Simulation summary

## Mo2 P5 Si2 in R3m
r2SCAN+D4 results
compression modulus: 66 GPa

## As4 Co4 Cs1 in Cmmm
r²SCAN results
compression modulus: 33 GPa

## γ-TiCu in P4/nmm
r²SCAN results
compression modulus: 145 GPa

## Sb2 Te3 Y3 in I4/mmm
r2SCAN+rVV10 results
compression modulus: 59 GPa

## Si2TeS3 in C2
r2SCAN+rVV10 results
compression modulus: 29 GPa

## S3 Zr2 in R-3m
r2SCAN+rVV10 results
compression modulus: 50 GPa

## Nb3 O8 Sc1 in P-4m2
r²SCAN results
compression modulus: 180 GPa

## Bi1 O6 Sc1 Te1 in P-31c
r²SCAN results
compression modulus: 139 GPa

## Cu2Ag6Zn3Si2 in P-43m
r²SCAN results
compression modulus: 110 GPa

## Na2 O2 Y1 in P-3m1
r2SCAN+rVV10 results
compression modulus: 49 GPa

## Sr3PbCu8O8 in P-1
r2SCAN+U results
compression modulus: 71 GPa

## Cs6Rb2AuTl6In5 in R-3c
r2SCAN+rVV10 results
compression modulus: 13 GPa

## Hf1 O4 Yb2 in Pbam
r²SCAN results
compression modulus: 145 GPa

## Po1 Sn5 Te4 in I4mm
r2SCAN+rVV10 results
compression modulus: 37 GPa

## NiV2O6 in P21/c
r2SCAN+U results
compression modulus: 126 GPa

## CuSbTe in C2/m
r2SCAN+rVV10 results
compression modulus: 26 GPa

## Pb4Sn2TaAsO13 in P21
r²SCAN results
compression modulus: 143 GPa

## Li3Pd2H7 in I4/mmm
r²SCAN results
compression modulus: 74 GPa

## LiGa2SnSb in P-4m2
r²SCAN results
compression modulus: 49 GPa

## Al2 Ge4 O11 in P-1
r2SCAN+D4 results
compression modulus: 52 GPa

## Sc7Ni2Ga in P42/nmc
r²SCAN results
compression modulus: 77 GPa

## N4 Ta3 in I4/mmm
r2SCAN+rVV10 results
compression modulus: 327 GPa

## Mg3 O4 Sc1 in Pm-3m
r²SCAN results
compression modulus: 151 GPa

## Au1 Cs1 Cu1 Te4 V1 in Pna2$_{1}$
r2SCAN+rVV10 results
compression modulus: 22 GPa

## AgIn2AlO5 in P-6m2
r²SCAN results
compression modulus: 166 GPa

## Mo2 O4 Zn1 in Fd-3m
r2SCAN+U results
compression modulus: 169 GPa

## yttrium zirconate (Y$_{2}$Zr$_{2}$O$_{7}$) in Fd-3m
r²SCAN results
compression modulus: 177 GPa

## Br2 Cl2 K1 Mg1 Na1 in Pnma
r²SCAN results
compression modulus: 13 GPa

## Ge1 O5 Sm2 in Pnma
r²SCAN results
compression modulus: 146 GPa

## Ag1 Ga2 S2 Sb1 in Cmc2$_{1}$
r²SCAN results
compression modulus: 57 GPa

## F31 K7 Th6 in R3
r²SCAN results
compression modulus: 46 GPa

## Cl2 Li1 Na2 in P-3m1
r2SCAN+rVV10 results
compression modulus: 20 GPa